formula & space group & theory & result \\
\hline
Hf$_{2}$ZrCo$_{2}$Si$_{3}$ & Cmcm & r²SCAN & plasma frequency 2.79 eV; rms Fermi velocity 2.96 ×10⁵ m/s; resistivity times mean free path 20.7 ×10⁻¹⁶ Ω m²; lowest plasma frequency 2.18 eV; highest plasma frequency 3.17 eV; resistivity times mean free path along best axis 16.8 ×10⁻¹⁶ Ω m² \\
Sr3Pt2Bi4 & C2/m & r2SCAN+rVV10 & plasma frequency 2.74 eV; rms Fermi velocity 5.15 ×10⁵ m/s; resistivity times mean free path 36.5 ×10⁻¹⁶ Ω m²; lowest plasma frequency 1.50 eV; highest plasma frequency 3.34 eV; resistivity times mean free path along best axis 27.9 ×10⁻¹⁶ Ω m² \\
Ca2Pt5Si3 & Ibam & r²SCAN & plasma frequency 2.74 eV; rms Fermi velocity 3.06 ×10⁵ m/s; resistivity times mean free path 22.3 ×10⁻¹⁶ Ω m²; lowest plasma frequency 2.59 eV; highest plasma frequency 3.00 eV; resistivity times mean free path along best axis 20.3 ×10⁻¹⁶ Ω m² \\
Ca2In2Bi3 & C2/m & r2SCAN+rVV10 & plasma frequency 3.04 eV; rms Fermi velocity 7.37 ×10⁵ m/s; resistivity times mean free path 42.2 ×10⁻¹⁶ Ω m²; lowest plasma frequency 0.82 eV; highest plasma frequency 3.97 eV; resistivity times mean free path along best axis 28.5 ×10⁻¹⁶ Ω m² \\
La4Rh3Zn & Pmm2 & r²SCAN & plasma frequency 3.44 eV; rms Fermi velocity 4.03 ×10⁵ m/s; resistivity times mean free path 17.6 ×10⁻¹⁶ Ω m²; lowest plasma frequency 3.18 eV; highest plasma frequency 3.78 eV; resistivity times mean free path along best axis 15.2 ×10⁻¹⁶ Ω m² \\
Ti$_{2}$Cr$_{4}$Ga$_{3}$C$_{3}$ & C2/c & r²SCAN & plasma frequency 1.64 eV; rms Fermi velocity 1.76 ×10⁵ m/s; resistivity times mean free path 34.7 ×10⁻¹⁶ Ω m²; lowest plasma frequency 0.99 eV; highest plasma frequency 1.95 eV; resistivity times mean free path along best axis 24.7 ×10⁻¹⁶ Ω m² \\
Ba$_{2}$Ag$_{3}$AuBi$_{4}$ & P$\bar{4}$m2 & r2SCAN+rVV10 & plasma frequency 3.98 eV; rms Fermi velocity 7.07 ×10⁵ m/s; resistivity times mean free path 24.0 ×10⁻¹⁶ Ω m²; lowest plasma frequency 1.71 eV; highest plasma frequency 4.72 eV; resistivity times mean free path along best axis 17.5 ×10⁻¹⁶ Ω m² \\
Hf3Pd4Ge2Si2 & Immm & r²SCAN & plasma frequency 1.76 eV; rms Fermi velocity 3.15 ×10⁵ m/s; resistivity times mean free path 66.1 ×10⁻¹⁶ Ω m²; lowest plasma frequency 1.07 eV; highest plasma frequency 2.24 eV; resistivity times mean free path along best axis 45.1 ×10⁻¹⁶ Ω m² \\
Na$_{2}$YMnSe$_{4}$ & P2/m & r²SCAN & plasma frequency 1.36 eV; rms Fermi velocity 2.73 ×10⁵ m/s; resistivity times mean free path 77.2 ×10⁻¹⁶ Ω m²; lowest plasma frequency 0.95 eV; highest plasma frequency 1.67 eV; resistivity times mean free path along best axis 56.7 ×10⁻¹⁶ Ω m² \\
Sc$_{3}$GaAl$_{3}$ & Imm2 & r²SCAN & plasma frequency 3.77 eV; rms Fermi velocity 4.57 ×10⁵ m/s; resistivity times mean free path 17.1 ×10⁻¹⁶ Ω m²; lowest plasma frequency 2.66 eV; highest plasma frequency 5.05 eV; resistivity times mean free path along best axis 10.3 ×10⁻¹⁶ Ω m² \\
V$_{9}$Mn$_{2}$ & C2/m & r²SCAN & plasma frequency 4.79 eV; rms Fermi velocity 3.26 ×10⁵ m/s; resistivity times mean free path 7.90 ×10⁻¹⁶ Ω m²; lowest plasma frequency 4.45 eV; highest plasma frequency 5.04 eV; resistivity times mean free path along best axis 7.05 ×10⁻¹⁶ Ω m² \\
YMg$_{2}$Cu$_{2}$ & P2$_{1}$/m & r²SCAN & plasma frequency 3.99 eV; rms Fermi velocity 5.04 ×10⁵ m/s; resistivity times mean free path 16.9 ×10⁻¹⁶ Ω m²; lowest plasma frequency 3.57 eV; highest plasma frequency 4.38 eV; resistivity times mean free path along best axis 14.7 ×10⁻¹⁶ Ω m² \\
SrPtAl$_{9}$ & P6$_{3}$/mmc & r²SCAN & plasma frequency 4.03 eV; rms Fermi velocity 6.88 ×10⁵ m/s; resistivity times mean free path 21.7 ×10⁻¹⁶ Ω m²; lowest plasma frequency 3.65 eV; highest plasma frequency 4.20 eV; resistivity times mean free path along best axis 19.9 ×10⁻¹⁶ Ω m² \\
Sc$_{6}$MgIn$_{5}$ & Immm & r²SCAN & plasma frequency 2.75 eV; rms Fermi velocity 3.37 ×10⁵ m/s; resistivity times mean free path 24.4 ×10⁻¹⁶ Ω m²; lowest plasma frequency 2.71 eV; highest plasma frequency 2.78 eV; resistivity times mean free path along best axis 23.2 ×10⁻¹⁶ Ω m² \\
NbNiGe & Pnma & r²SCAN & plasma frequency 2.61 eV; rms Fermi velocity 2.64 ×10⁵ m/s; resistivity times mean free path 19.9 ×10⁻¹⁶ Ω m²; lowest plasma frequency 2.12 eV; highest plasma frequency 3.08 eV; resistivity times mean free path along best axis 14.0 ×10⁻¹⁶ Ω m² \\
Y$_{4}$PtTeSe$_{2}$ & P2/m & r2SCAN+rVV10 & plasma frequency 2.71 eV; rms Fermi velocity 3.62 ×10⁵ m/s; resistivity times mean free path 25.9 ×10⁻¹⁶ Ω m²; lowest plasma frequency 2.37 eV; highest plasma frequency 3.06 eV; resistivity times mean free path along best axis 20.7 ×10⁻¹⁶ Ω m² \\
ordered MgIn$_{0.5}$Al$_{0.5}$ & P4/mmm & r²SCAN & plasma frequency 9.00 eV; rms Fermi velocity 13.3 ×10⁵ m/s; resistivity times mean free path 8.42 ×10⁻¹⁶ Ω m²; lowest plasma frequency 8.09 eV; highest plasma frequency 9.42 eV; resistivity times mean free path along best axis 7.82 ×10⁻¹⁶ Ω m² \\
Y$_{5}$Mg$_{4}$Pt$_{2}$ & Pbam & r²SCAN & plasma frequency 2.32 eV; rms Fermi velocity 2.38 ×10⁵ m/s; resistivity times mean free path 23.7 ×10⁻¹⁶ Ω m²; lowest plasma frequency 1.82 eV; highest plasma frequency 2.86 eV; resistivity times mean free path along best axis 18.0 ×10⁻¹⁶ Ω m² \\
Ag2TeSe & Cm & r2SCAN+rVV10 & plasma frequency 2.11 eV; rms Fermi velocity 4.85 ×10⁵ m/s; resistivity times mean free path 55.3 ×10⁻¹⁶ Ω m²; lowest plasma frequency 1.53 eV; highest plasma frequency 2.66 eV; resistivity times mean free path along best axis 38.8 ×10⁻¹⁶ Ω m² \\
AgAuNb$_{2}$S$_{4}$ & P$\bar{3}$m1 & r²SCAN & plasma frequency 0.66 eV; rms Fermi velocity 2.27 ×10⁵ m/s; resistivity times mean free path 282 ×10⁻¹⁶ Ω m²; lowest plasma frequency 0.63 eV; highest plasma frequency 0.68 eV; resistivity times mean free path along best axis 249 ×10⁻¹⁶ Ω m² \\
LaNiPtZn & R3m & r²SCAN & plasma frequency 4.06 eV; rms Fermi velocity 5.25 ×10⁵ m/s; resistivity times mean free path 16.6 ×10⁻¹⁶ Ω m²; lowest plasma frequency 2.98 eV; highest plasma frequency 4.50 eV; resistivity times mean free path along best axis 14.1 ×10⁻¹⁶ Ω m² \\
CaCu$_{3}$P$_{2}$ & C2/m & r²SCAN & plasma frequency 2.70 eV; rms Fermi velocity 5.02 ×10⁵ m/s; resistivity times mean free path 36.7 ×10⁻¹⁶ Ω m²; lowest plasma frequency 1.79 eV; highest plasma frequency 3.13 eV; resistivity times mean free path along best axis 28.4 ×10⁻¹⁶ Ω m² \\
Mg14CuSb & P-6m2 & r²SCAN & plasma frequency 4.44 eV; rms Fermi velocity 6.64 ×10⁵ m/s; resistivity times mean free path 17.5 ×10⁻¹⁶ Ω m²; lowest plasma frequency 4.15 eV; highest plasma frequency 4.97 eV; resistivity times mean free path along best axis 14.8 ×10⁻¹⁶ Ω m² \\
Ca$_{3}$LaGa$_{2}$ & Pmc2$_{1}$ & r²SCAN & plasma frequency 1.73 eV; rms Fermi velocity 2.00 ×10⁵ m/s; resistivity times mean free path 36.2 ×10⁻¹⁶ Ω m²; lowest plasma frequency 1.48 eV; highest plasma frequency 1.89 eV; resistivity times mean free path along best axis 30.8 ×10⁻¹⁶ Ω m² \\
ScIrSn$_{2}$ & Cmcm & r²SCAN & plasma frequency 2.79 eV; rms Fermi velocity 3.92 ×10⁵ m/s; resistivity times mean free path 28.5 ×10⁻¹⁶ Ω m²; lowest plasma frequency 2.53 eV; highest plasma frequency 2.91 eV; resistivity times mean free path along best axis 25.2 ×10⁻¹⁶ Ω m² \\
Mo5CoRh6 & Immm & r²SCAN & plasma frequency 4.71 eV; rms Fermi velocity 4.29 ×10⁵ m/s; resistivity times mean free path 10.7 ×10⁻¹⁶ Ω m²; lowest plasma frequency 4.27 eV; highest plasma frequency 5.11 eV; resistivity times mean free path along best axis 8.80 ×10⁻¹⁶ Ω m² \\
Ni$_{6}$Pt & C2/m & r²SCAN & plasma frequency 5.93 eV; rms Fermi velocity 3.49 ×10⁵ m/s; resistivity times mean free path 6.58 ×10⁻¹⁶ Ω m²; lowest plasma frequency 5.55 eV; highest plasma frequency 6.53 eV; resistivity times mean free path along best axis 5.16 ×10⁻¹⁶ Ω m² \\
Sc$_{2}$VCo$_{3}$ & P6$_{3}$/mmc & r²SCAN & plasma frequency 2.60 eV; rms Fermi velocity 2.07 ×10⁵ m/s; resistivity times mean free path 16.2 ×10⁻¹⁶ Ω m²; lowest plasma frequency 2.35 eV; highest plasma frequency 2.72 eV; resistivity times mean free path along best axis 15.1 ×10⁻¹⁶ Ω m² \\
Sc5Mg4 & I4/mmm & r²SCAN & plasma frequency 2.22 eV; rms Fermi velocity 2.21 ×10⁵ m/s; resistivity times mean free path 24.6 ×10⁻¹⁶ Ω m²; lowest plasma frequency 2.16 eV; highest plasma frequency 2.33 eV; resistivity times mean free path along best axis 21.0 ×10⁻¹⁶ Ω m² \\
delta1-MoN & - & r²SCAN & plasma frequency 7.82 eV; rms Fermi velocity 6.70 ×10⁵ m/s; resistivity times mean free path 5.47 ×10⁻¹⁶ Ω m²; lowest plasma frequency 7.36 eV; highest plasma frequency 8.67 eV; resistivity times mean free path along best axis 4.54 ×10⁻¹⁶ Ω m² \\
TiNbFe$_{4}$ & F$\bar{4}$3m & r²SCAN & plasma frequency 3.52 eV; rms Fermi velocity 2.75 ×10⁵ m/s; resistivity times mean free path 11.5 ×10⁻¹⁶ Ω m²; spin polarisation of current -5 % \\
La$_{2}$PtAu$_{3}$Zn$_{4}$ & P$\bar{4}$m2 & r²SCAN & plasma frequency 4.13 eV; rms Fermi velocity 4.78 ×10⁵ m/s; resistivity times mean free path 15.0 ×10⁻¹⁶ Ω m²; lowest plasma frequency 3.12 eV; highest plasma frequency 4.55 eV; resistivity times mean free path along best axis 12.0 ×10⁻¹⁶ Ω m² \\